formula & system & theory & remark & result \\
\hline
hydroxylated α-Al2O3(0001) surface with 15.3 bridging OH groups per nm² & C atom (in a molecule with no bond to the surface; bonded to 4 C) of intact adsorbed dicobalt hexacarbonyl tert-butylacetylene, surface coverage 0.73 nm⁻² & r²SCAN ΔSCF on r²SCAN+rVV10 geometries & its lab check passed, but had no case like this & binding energy Eb of the carbon 1s level with respect to the vacuum level of the surface without adsorbates (calibrated to one measured line) 290.32 eV \\
4H-SiC slab with a bare (11-20) face & surface C atom (bonded to 3 Si, and to Hf of the adsorbate; level with the adsorbate-free surface's top heavy atom) beside intact adsorbed HfCl4, surface coverage 0.93 nm⁻² & r²SCAN ΔSCF on r²SCAN+rVV10 geometries & its lab check passed, but had no case like this & binding energy Eb of the carbon 1s level with respect to the vacuum level of the surface without adsorbates (calibrated to one measured line) 288.18 eV; ΔEB(C 1s) relative to the substrate line 0.37 eV; ΔBE_initial(C 1s) vs. substrate peak 0.39 eV; final-state relaxation term in BE(C 1s) − BE(substrate C 1s) -0.02 eV \\
AlN(10-10), with one F on each top Al and one H on each top N & C atom (bonded to 3 H and N; one of 8 alike) of intact adsorbed Hf(NMe2)4, surface coverage 1.08 nm⁻² & PBEsol ΔSCF on r²SCAN+rVV10 geometries & its lab check passed, but had no case like this & binding energy Eb of the carbon 1s level with respect to the vacuum level of the surface without adsorbates (calibrated to one measured line) 291.32 eV \\
clean Al(111) surface & C atom (in C5H5Ru; bonded to H, 2 C and Ru; one of 5 alike) of the adsorbed product of the step RuCp2 → Ru(C5H5)* + C5H5*, surface coverage 0.91 nm⁻² & RPBE ΔSCF on r²SCAN+rVV10 geometries & its lab check passed, but had no case like this; the product may have lower forms & BE(C 1s) relative to the Fermi edge with single-line experimental calibration 284.66 eV \\
bare Ir(111) & C atom (in C5H7CuO2; bonded to O and 2 C; one of 2 alike) of the adsorbed product of the step Cu(acac)2 → Cu(acac)* + acac*, coverage 0.98 per nm² & RPBE ΔSCF on r²SCAN+rVV10 geometries & its lab check passed, but had no case like this; the product may have lower forms; a charge-transfer final state, so the main line may lie higher & BE(C 1s) relative to the Fermi edge with single-line experimental calibration 285.89 eV \\
SiO2(101) (α-cristobalite, single SiOH: 4.9 nm⁻²) & C atom (bonded to H, O and 2 C) of intact adsorbed InMe2(OiPr), surface coverage 0.61 nm⁻² & PBEsol ΔSCF on r²SCAN+rVV10 geometries & its lab check passed, but had no case like this; at best metastable, as a reacted form is lower & binding energy Eb of the carbon 1s level with respect to the vacuum level of the surface without adsorbates (calibrated to one measured line) 291.83 eV \\
hydroxylated wurtzite ZnO(0001), with 5.6 bridging OH per nm² & C atom (bonded to O and 2 C, and to O of the surface) of intact adsorbed hexafluoroacetylacetone (enol), coverage 0.92 per nm² & HSE06 ΔSCF on r²SCAN+rVV10 geometries & its lab check passed, but had no case like this; the slab has an unscreened polarization field; the slab's own field lowers the top's lines by roughly 0.2 eV against the substrate's; a bond of the surface opens & binding energy Eb of the carbon 1s level with respect to the vacuum level of the surface without adsorbates (calibrated to one measured line) 291.67 eV \\
clean β-Si3N4(0001) surface & C atom (bonded to 3 H and C; C-C 1.52 Å) of intact adsorbed GaEt3, surface coverage 0.67 nm⁻² & r²SCAN ΔSCF on r²SCAN+rVV10 geometries & its lab check passed, but had no case like this; the surface is metastable, as it has a lower form; partly dissociated, with a bond stretched by over 18%; at best metastable, as a reacted form is lower & binding energy Eb of the carbon 1s level with respect to the vacuum level of the surface without adsorbates (calibrated to one measured line) 290.84 eV \\
clean Mo(110) surface & C atom (bonded to H and 2 C, and to 2 Mo of the surface; C-C 1.52 Å, C-surface Mo 2.36 to 2.41 Å) of intact adsorbed CoCp2, surface coverage 0.89 nm⁻² & PBEsol ΔSCF on r²SCAN+rVV10 geometries & its lab check passed, but had no case like this; partly dissociated, with a bond stretched by over 18% & BE(C 1s) relative to the Fermi edge with single-line experimental calibration 284.59 eV \\
clean Ge(100)-p(2×2) with buckled dimers & C atom (in C2H5; bonded to 3 H and C; one of 2 alike) of the adsorbed product of the step ZnEt* → Zn* + Et* (earlier: ZnEt2 dissociates at its bond to Et), surface coverage 0.78 nm⁻² & HSE06 ΔSCF on r²SCAN+rVV10 geometries & its lab check passed, but had no case like this; the product may have lower forms & binding energy Eb of the carbon 1s level with respect to the vacuum level of the surface without adsorbates (calibrated to one measured line) 289.51 eV \\
hydroxylated monoclinic HfO2 (-111) facet with 2.3 terminal OH and 2.3 μ-OH groups per nm² & C atom (in C8H19HfO3; bonded to O and 3 C; one of 2 alike) of the adsorbed product of the step O-Hf(OtBu)3* + H2O → O-Hf(OH)(OtBu)2* + tBuOH (earlier: Hf(OtBu)4 binds at O-H and loses OtBu as tBuOH), surface coverage 0.76 nm⁻² & HSE06 ΔSCF on r²SCAN+rVV10 geometries & its lab check passed, but had no case like this; the product may have lower forms & binding energy Eb of the carbon 1s level with respect to the vacuum level of the surface without adsorbates (calibrated to one measured line) 292.04 eV \\
clean Rh(111) surface & C atom (in C8H13Pt; bonded to 3 C and Pt) of the adsorbed product of the step Pt(MeCp)Me3 → Pt(MeCp)Me2* + Me*, surface coverage 1.01 nm⁻² & RPBE ΔSCF on r²SCAN+rVV10 geometries & its lab check passed, but had no case like this; the product may have lower forms; a charge-transfer final state, so the main line may lie higher & BE(C 1s) relative to the Fermi edge with single-line experimental calibration 283.96 eV \\